Calculated properties

the reaction TaNF* + H* → TaN* + HF* on N-terminated ε-TaN(10-11) was studied in r2SCAN+rVV10//rev-vdW-DF2 (remark: the same calculation in rev-vdW-DF2 missed its lab check; a reactant or product has no intact minimum), where its Ea relative to separately adsorbed reactants equals 4.00 eV.

Within r2SCAN+rVV10//rev-vdW-DF2, NH₂* + O* → NH* + OH* on Si-terminated NiSi₂(111) (remark: the same calculation in rev-vdW-DF2 missed its lab check) is found to have an Ea relative to separately adsorbed reactants of 0.26 eV.

the reaction Ni(Cp)* + H* → Ni* + CpH* on Ni-terminated δ-Ni2Si(100) (axes b < a < c) was studied in RPBE//rev-vdW-DF2 (remark: the saddle is only one stage's, and another may be higher; DFT didn't follow the whole path), where its Ea relative to separately adsorbed reactants equals 0.68 eV.

Within r2SCAN+rVV10//rev-vdW-DF2, the elementary step cyclo[CH(O)CHCHCHCHCH]* + O* -> cyclo[CCHCH(O)CHCHCH]* + OH* on the Rh(211) surface (remark: the same calculation in rev-vdW-DF2 missed its lab check; a lower minimum lies just before the saddle; the slab's lower magnetic state isn't used) is found to have an Ea relative to separately adsorbed reactants of 1.00 eV.

Al(CH₃)₃Cl* + TaCl₄* -> Al(CH₃)₂Cl* + Ta(CH₃)Cl₄* on Al-terminated Al₃Ta (110) was studied in optB88-vdW//rev-vdW-DF2 (remark: the same calculation in rev-vdW-DF2 missed its lab check; the program warned about an electronic state), where its Ea relative to separately adsorbed reactants equals 1.33 eV.

Within RPBE//rev-vdW-DF2, the reaction Mo(acac)2* + O* → Mo(acac)* + CH3C(O)2CHC(CH3)O* on Mo(321) (acac: acetylacetonate) (remark: a much lower path may exist; only an estimate, as no saddle converged) is found to have an Ea relative to separately adsorbed reactants of 2.04 eV.

the reaction between surface-bound MoF₂ and one hydrogen adatom that leaves MoF and HF adsorbed on the Si-terminated (101̄1) face of hexagonal MoSi₂ was studied in optB88-vdW//rev-vdW-DF2 (remark: the same calculation in rev-vdW-DF2 missed its lab check; the saddle is only one stage's, and another may be higher; DFT didn't follow the whole path), where its Ea relative to separately adsorbed reactants equals 1.38 eV.

Within RPBE//rev-vdW-DF2, Al(N(CH₃)₂)3* + TiCl₄* → Al(N(CH₃)₂)3Cl* + TiCl₃* on the Al-terminated γ-TiAl(110) surface is found to have an Ea relative to separately adsorbed reactants of 1.09 eV.

Within RPBE//rev-vdW-DF2, the reaction Ru(PhEt)(chd)* + O* → Ru(cyclo[C(CHCH3)CHCHCHCHCH])(chd)* + OH* on Ru(0001) (PhEt: ethylbenzene, chd: 1,3-cyclohexadiene) is found to have an Ea relative to separately adsorbed reactants of 1.55 eV.

the surface reaction CH₃OH* + F* ⟶ CH₃O* + HF* on the Ir(111) slab was studied in r2SCAN+rVV10//rev-vdW-DF2 (remark: the same calculation in rev-vdW-DF2 missed its lab check; a lower minimum lies just before the saddle; the top lies below the separated reactants or products), where its Ea relative to separately adsorbed reactants equals 0.30 eV.

the reaction CH3CH* + O* → CH2CH* + OH* on Pt(111) was studied in RPBE//rev-vdW-DF2, where its Ea relative to separately adsorbed reactants equals 1.16 eV.

the Al(CH₃)₂ + CoCl₂ → Al(CH₃)₂Cl + CoCl reaction with all species adsorbed on Al/Co-terminated CoAl(110) was studied in optB88-vdW//rev-vdW-DF2 (remark: the same calculation in rev-vdW-DF2 missed its lab check; the saddle has no imaginary mode on a rigid slab; close to its periodic image, so may depend on the cell's size; a lower path, on which other bonds change too, may exist; the barrier may be too low, as DFT didn't follow the whole path), where its Ea relative to separately adsorbed reactants equals 0.30 eV.

Within optB88-vdW//rev-vdW-DF2, the surface reaction CH₃N(CH)CHCN(CH₃)CH₃* + O* ⟶ CH₃N(CH)CHCN(CH₂)CH₃* + OH* on the Co(0001) slab (remark: the same calculation in rev-vdW-DF2 missed its lab check) is found to have an Ea relative to separately adsorbed reactants of 1.38 eV.

Within RPBE//rev-vdW-DF2, the surface step SiCH₃* + H* → CH₄* + Si* over Si-terminated NbSi₂(101̄2) is found to have an Ea relative to separately adsorbed reactants of 2.26 eV.

MoF₆* + H* → MoF₅* + HF* on Si-terminated Mo₅Si₃(110) was studied in r2SCAN+rVV10//rev-vdW-DF2 (remark: the same calculation in rev-vdW-DF2 missed its lab check; a much lower path may exist; DFT didn't follow the whole path), where its Ea relative to separately adsorbed reactants equals 2.09 eV.

the formation of RhCl2* and SiH3Cl* from RhCl3* and SiH3* on the Si-terminated (011) facet of MnP-type RhSi (b < a < c setting) was studied in rev-vdW-DF2 (remark: this method missed its lab check; further bonds break past the saddle; the top lies below the separated reactants or products), where its Ea relative to separately adsorbed reactants equals 0.17 eV.

Within r2SCAN+rVV10//rev-vdW-DF2, Al(C₂H₅)* + H* → Al* + C₂H₆* on Al/Ni-terminated NiAl(110) (remark: the same calculation in rev-vdW-DF2 missed its lab check) is found to have an Ea relative to separately adsorbed reactants of 1.87 eV.

Within rev-vdW-DF2, the surface reaction C₂H₄* + O* ⟶ CH₂CH* + OH* on the W(110) slab (remark: this method missed its lab check) is found to have an Ea relative to separately adsorbed reactants of 1.44 eV.

Within rev-vdW-DF2, the surface reaction Ru(CH₃CH(CH₂)CH₃)F₄(ads) + H(ads) → RuF₄(ads) + CH₃CH(CH₃)CH₃(ads) on aluminum-terminated RuAl(100) (remark: this method missed its lab check; the saddle is only one stage's, and another may be higher; a much lower path may exist; DFT didn't follow the whole path) is found to have an Ea relative to separately adsorbed reactants of 1.16 eV.

Within optB88-vdW//rev-vdW-DF2, the reaction Ti(CH3CH(CH3)O)2(NH2)* + H* → Ti(CH3CH(CH3)O)(NH2)* + CH3CH(CH3)OH* on N/Ti-terminated TiN(100) (remark: the same calculation in rev-vdW-DF2 missed its lab check; the saddle is only one stage's, and another may be higher; DFT didn't follow the whole path) is found to have an Ea relative to separately adsorbed reactants of 1.57 eV.

Within optB88-vdW//rev-vdW-DF2, the Al(C₂H₅)₂ + ScCl₃ → Al(C₂H₅)₂Cl + ScCl₂ reaction with all species adsorbed on Al/Sc-terminated Al₃Sc(111) (remark: the same calculation in rev-vdW-DF2 missed its lab check; a lower path, on which other bonds change too, may exist; only an estimate, as no saddle converged) is found to have an Ea relative to separately adsorbed reactants of 1.00 eV.

Within optB88-vdW//rev-vdW-DF2, the reaction of adsorbed NH₂ with adsorbed O to form adsorbed NH and adsorbed OH on the (110) surface of CsCl-structured RuSi terminated by both Ru and Si (remark: the same calculation in rev-vdW-DF2 missed its lab check; a lower minimum lies just before the saddle) is found to have an Ea relative to separately adsorbed reactants of 0.80 eV.

the surface reaction TiCl₂_ads + H_ads → TiCl_ads + HCl_ads on Si-terminated C54-TiSi₂(111) was studied in RPBE//rev-vdW-DF2, where its Ea relative to separately adsorbed reactants equals 1.31 eV.

Within rev-vdW-DF2, amidine formation on Cu(111) via Me-amd(ad) + CH₃CH₂OH(ad) → HMe-amd(ad) + CH₃CH₂O(ad) (HMe-amd: N,N'-dimethylacetamidine, Me-amd: N,N'-dimethylacetamidinate) (remark: this method missed its lab check) is found to have an Ea relative to separately adsorbed reactants of 0.00 eV.